Computed values

C14 Co$_{2}$Ta, spin-unpolarized by RPBE → mean density of states in a window of roughly ±0.4 eV centred on E$_{F}$ 1.443 states/eV per atom